DFT results

BaPd4In6 (space group No. 187) | r2SCAN | hyperbolic spectral bandwidth Δ(ħω): 0.00 eV | avg. Im ε_inter for λ from 800 to 2500 nm: 51
Ca2PdAu3Al4 (space group No. 115) | r2SCAN | hyperbolic spectral bandwidth Δ(ħω): 0.00 eV | avg. Im ε_inter for λ from 800 to 2500 nm: 48
MgHf (space group No. 164) | r2SCAN | hyperbolic spectral bandwidth Δ(ħω): 0.00 eV | avg. Im ε_inter for λ from 800 to 2500 nm: 44
CaIrGe2 (space group Immm) | r2SCAN | hyperbolic spectral bandwidth Δ(ħω): 0.00 eV | avg. Im ε_inter for λ from 800 to 2500 nm: 28